With r2SCAN+rVV10, we obtain for the reaction N-H* + SiH3(NiPr2) → N-SiH3* + HNiPr2 (first ligand exchange) on AlN (10$\bar{1}$0) surface, NH$_{2}$:Al = 1:1 and H:N = 1:1 in the top layer, NH$_{2}$ on Al and H on N (periodic surface cell, 0.93 nm²) (remark: this method missed its lab check on barriers; a higher saddle may lie on the way) an activation barrier relative to the adsorbed state of 0.82 eV, an E$_{TS}$ relative to separated reactants of 0.27 eV, an E$_{a}$,rev (from adsorbed products) of 0.80 eV and an energetic span of the reaction path, desorption included (largest rise from any state to a later one) of 0.82 eV.
Calculations on an O atom (bonded to 3 In and 1 Zn; 3.91 Å from the defect) at interstitial H (charge -1; as H on metal; nearest metals In at 1.8 Å, Ga at 2.2 Å, Ga at 2.7 Å, Zn at 3.1 Å and In at 3.1 Å) in a-InGaZnO (In:Ga:Zn = 1:2:1) with DFT (r2SCAN) (remark: such values missed their lab check; a learned potential made the glass; usually not the lowest form at this charge) yield an oxygen-17 quadrupolar coupling C_Q of 2.22 MHz and an electric field gradient asymmetry parameter of 0.77.
With transition-state theory on HSE06-D3(BJ)//r2SCAN+rVV10, we obtain for tricarbonyl(trimethylenemethane)ruthenium adsorbed on a full inhibitor layer of (tert-butyl)(dimethylamino)dimethylsilane (bound by SiMe2(tBu)(NMe2) + H* → SiC6H15* + C2H7N; 2.1 per nm²) on amorphous SiO2 with 4.1 OH per nm² (1.45 nm² cell) (remark: not checked against measurements; one patch of a glass that a learned potential made; the slab has a lower form; with estimated vibrations) an Arrhenius activation energy of molecular desorption at 250 °C of 0.57 eV, a log10(k$_{des}$/s⁻¹) for molecular desorption at 150 °C of 10.7, a log10(k$_{des}$/s⁻¹) for molecular desorption at 250 °C of 12.0 and a log10(k$_{des}$/s⁻¹) for molecular desorption at 350 °C of 12.9.
With r2SCAN+rVV10, we obtain for Pca2₁ Hf$_{0.25}$Zr$_{0.75}$O$_{2}$ with 3.12% Ce on the cation sites (stress-free, one Zr$_{24}$Hf$_{7}$CeO$_{64}$ SQS, most favourable unconstrained ferroelectric reversal path identified in a cell of 32 f.u.) a cell volume per cation at the saddle point of 33.99 Å³ and a calculated VBM–CBM gap (at the transition state) of 2.59 eV.
With transition-state theory on HSE06-D3(BJ)//r2SCAN+rVV10, we obtain for the reaction [C2H2N3]* + Ru(EtCp)2 → EtCp* + [C2H2N3]Ru(EtCp) (Ru(EtCp)2 = bis(ethylcyclopentadienyl)ruthenium) at a full inhibitor layer of 1,2,4-triazole (bound by triazole + NH2* → C2H2N3* + NH3; 3.4 per nm²), less one molecule per cell, on a-Si$_{3}$N$_{4}$ surface bearing 4.3 NH$_{2}$ groups and 4.3 NH groups per nm² (surface cell area 1.16 nm², p = 10 Pa) (remark: not checked against measurements; from a constrained structure, not a true saddle; its edge-sharing tetrahedra may be unusually reactive; one patch of a glass that a learned potential made; the slab has a lower form; with estimated vibrations) a base-10 logarithm of the unimolecular rate constant from the adsorbed state in s⁻¹ at 250 °C of -43.3.
Calculations on Cu_Al–V_Al defect complex in CuAl in C2/m (unit cell angle β = 125°) with RPBE + transition-state theory with r2SCAN vibrations (remark: the same calculation in r2SCAN missed its lab check on diffusion in compounds; its lowest form is Cu vacancy plus 2 × Cu on Al's site; a lower path may exist) yield a lg D of the migrating defect in the [010] direction (b axis), D in cm² s⁻¹, 300 °C of -10.6.
With hybrid DFT (HSE06), we obtain for a Mg interstitial defect in 2H-MoTe$_{2}$ in P6$_{3}$/mmc (Δμ$_{i}$ = 0 for all elements, relative to the elemental phases) (remark: a lower state may be missing; not checked against measurements) an energy of defect formation with the Fermi level at the gap centre of 0.65 eV, a stable charge state q at midgap E$_{F}$ of 2 e, an E$_{f}$(q = +2, E$_{F}$ = E$_{VBM}$) of -0.56 eV, an E$_{f}$(q = +1, E$_{F}$ = E$_{VBM}$) of 0.31 eV and an E$_{f}$(q = 0, E$_{F}$ = E$_{VBM}$) of 1.36 eV.
With DFT (r2SCAN), we obtain for a Zn atom (bonded to 4 O; 3.44 Å from the defect) at interstitial H (charge -1; as H on metal; nearest metals Ga at 1.5 Å, Zn at 2.2 Å, Zn at 2.3 Å, Zn at 2.9 Å and Zn at 3.4 Å) in amorphous Ga-Zn-O with Ga:Zn = 1:2 (remark: such values missed their lab check; a learned potential made the glass; usually not the lowest form at this charge) a ⁶⁷Zn C_Q of 40.2 MHz and an electric field gradient asymmetry parameter of 0.45.
With rev-vdW-DF2, we obtain for MoCl on Si-terminated tetragonal MoSi$_{2}$(112) with 12.1 preadsorbed O atoms per nm² (cell cross-section 1.24 nm^2) (remark: this method missed its lab check on clean surfaces; the surface itself rearranges; the layer rearranges into a higher form than its reference, and a lower one may exist; an adsorbed atom has sunk below the surface; the layer has a lower arrangement that the search missed; may include a further rebuilding of the surface) a formation energy relative to Mo(s), HCl(g) and H$_{2}$(g) of 0.77 eV and a shift in adsorption energy vs. the clean surface (positive if weaker) of 2.19 eV.
Calculations on B on C's site next to Be on C's site in C in Fd-3m (charge 0, nearly C3v symmetry, atom: the defect's B, with 3 C and 1 Be as neighbours) with RPBE at r2SCAN's lattice yield an ω$_{E}$ (stiffest axis, all other atoms clamped) of 1026 cm⁻¹.
With ωB97M-V//ωB97X-D3(BJ), we obtain for the gas-phase dissociation AlCl2(NEt2)⁻ → AlCl(NEt2)⁻ + Cl (remark: not checked against measurements) a dissociation energy (T = 0 K) of 3.93 eV.
With ωB97M-V/SMD//B3LYP-D4, we obtain for the aqueous cleavage of the Si-N bond of Si(NH2)3-NHBH2 (a cluster model of SiBN) by acid hydrolysis with H3O⁺ (3 further explicit waters, etchant at 1 mol/L, associative path) (remark: this method missed its lab check; probably overstates the barrier, as another protonated group would leave first; ωB97M-V's Si-N barriers are far below those from measured etch rates) a ΔE‡_elec(gas) contribution to ΔG‡ (25 °C) of 203.3 kJ/mol, a continuum solvation contribution to ΔG‡ at 25 °C of -70.3 kJ/mol, a ΔZPE term of the free-energy barrier ΔG‡ at 25 °C of -14.5 kJ/mol, a thermal enthalpy term ΔH‡_therm of the Gibbs energy of activation at 25 °C of -2.9 kJ/mol and an entropic barrier −TΔS‡ at 25 °C of 6.2 kJ/mol.
Calculations on oxygen trapped by the iridium vacancy in IrSi in Pnma (O adjacent to 2 Si and 1 Ir, including the cost of creating the vacancy, H$_{2}$O as O source with H$_{2}$ as by-product, elemental reservoir for the removed Ir) with DFT (r2SCAN) (remark: not checked against measurements) yield an energy of solution ΔE$_{sol}$ (ZPE not included) of 2.06 eV and a heat of solution with zero-point correction of 1.85 eV.
Calculations on NH$_{3}$* + Cl* → NH$_{2}$* + HCl* on Mo(110) with optB88-vdW//rev-vdW-DF2 (remark: not checked against measurements) yield a reaction energy with each species adsorbed separately of 1.65 eV.
Calculations on a Zn atom (bonded to 4 O; 2.36 Å from the defect) at interstitial H (charge -1; as a hydroxyl; nearest metals Zn at 2.4 Å, Zn at 2.4 Å, Ga at 3.1 Å, In at 3.4 Å and Ga at 3.4 Å) in a-InGaZnO (In:Ga:Zn = 1:1:4) with DFT (r2SCAN) (remark: such values missed their lab check; a learned potential made the glass; metals trap two of the electrons, and in HSE06 such forms are almost never as stable as charge +1) yield a ⁶⁷Zn C_Q of 24.8 MHz and an electric field gradient asymmetry parameter of 0.47.
Calculations on the migration of one CH$_{3}$CH(CH$_{2}$)CH$_{3}$ group from surface-bound Al(CH$_{3}$CH(CH$_{2}$)CH$_{3}$)3Cl to surface-bound Ta(CH$_{3}$)$_{3}$Cl to produce Al(CH$_{3}$CH(CH$_{2}$)CH$_{3}$)2Cl* and Ta(CH$_{3}$CH(CH$_{2}$)CH$_{3}$)(CH$_{3}$)$_{3}$Cl* on the Al-terminated Al$_{3}$Ta(110) slab with harmonic transition-state theory on rev-vdW-DF2 (remark: this method missed its lab check on barriers) yield a log10 of the site-normalized forward rate constant in s⁻¹ at unit coverages, 200 °C of -15.5, a log10 of the site-normalized forward rate constant in s⁻¹ at unit coverages, 300 °C of -10.7 and a log10 of the site-normalized forward rate constant in s⁻¹ at unit coverages, 400 °C of -7.4.
With r2SCAN+rVV10, we obtain for a single silver adatom on the silicon (100)-(2×1) surface with one chlorine atom bonded to every dimer atom a nearest-neighbour distance to Si at the saddle point for the most facile hop of 2.75 angstrom, a transition-state height above the clean surface's topmost atom, for the lowest-barrier hop of -1.92 angstrom, a Bader charge in the transition state (TS) of the easiest hop of 0.18 e and an absolute value of the Hirshfeld-projected spin moment on the adatom, easiest-hop TS of 0.20 μB.
With harmonic transition-state theory on RPBE//rev-vdW-DF2, we obtain for the decomposition of chemisorbed or physisorbed CHC to surface-bound C2 and H on Al/Co-terminated CoAl(110) (remark: the program warned about an electronic state) a log10(k$_{rev}$/s⁻¹) at 300 °C, per site at unit coverages of 4.4.
With hybrid DFT (HSE06), we obtain for an O3≡Si• dangling bond near the SiO$_{2}$/Si$_{0.75}$Ge$_{0.25}$(001) interface, with the Si$_{0.75}$Ge$_{0.25}$ pseudomorphically strained to Si (within non-crystalline SiO$_{2}$, 3.6 Å from interface no. 2) (remark: one site in one model) an integrated spin density in charge state -1 of 0.00 μB, a nearest-neighbour distance of the Si atom (Si–O), q = -1 of 1.73 angstrom and an atomic charge of Si in the intrinsic atomic orbital basis, charge state -1 of 0.82 e.
Calculations on gaseous Si(NMe2)2(OEt) (name: bis(dimethylamido)(ethoxo)silicon) with binary-encounter-Bethe (BEB) theory on Hartree-Fock orbitals with an ωB97M-V threshold (remark: not checked against measurements) yield a Maxwellian-averaged ionization rate coefficient at an electron temperature of 2 eV of 9.5e-16 m³/s, a Maxwellian-averaged ionization rate coefficient at an electron temperature of 3 eV of 5.6e-15 m³/s, a Maxwellian-averaged ionization rate coefficient at an electron temperature of 5 eV of 3.2e-14 m³/s and a Maxwellian-averaged ionization rate coefficient at an electron temperature of 10 eV of 1.6e-13 m³/s.
Calculations on the gas-phase electron-impact dissociative ionization COI$_{2}$ + e⁻ → O⁺ + CI$_{2}$ + 2e⁻ with ωB97M-V//ωB97X-D3(BJ) (remark: not checked against measurements; unsure, as CCSD(T) disagrees) yield a thermochemical threshold E$_{th}$(0 K) of 21.21 eV.
Calculations on a Zn atom (bonded to 4 O at 1.95 to 2.09 Å) in a-InGaZnO (In:Ga:Zn = 2:1:1) (pristine, quenched model 2) with LAK on r2SCAN geometries (remark: such values missed their lab check; a learned potential made the glass) yield a ⁶⁷Zn C_Q of 54.4 MHz.
With rev-vdW-DF2, we obtain for substitutional Si on the Hf site in freestanding 1T-HfS$_{2}$ monolayer (remark: a lower bound, as the guest's own compounds aren't counted; not checked against measurements) an E$_{form}$ of the neutral defect, Hf-rich, Si reference: diamond-structure bulk of 3.94 eV and an E$_{form}$ of the neutral defect, S-rich, Si reference: diamond-structure bulk of -0.78 eV.
Calculations on a regular Si-Si bond with added H near the interface of SiO2 on Si(001) (0.2 Å into the amorphous SiO2 from interface 2) with hybrid DFT (HSE06) (remark: one site in one model; the passivant doesn't stay bonded at the defect; the defect moves or rebonds away from this site; not checked against measurements) yield an energy required to remove the H atom to a free neutral atom at fixed defect charge 0 of 1.10 eV, an E$_{b}$ vs. free H atom (E$_{F}$ = E$_{V}$ of Si, positive if bound) of 1.93 eV and a H binding energy with respect to the isolated atom, Fermi energy at the centre of the Si band gap (positive if binding is favourable) of 1.36 eV.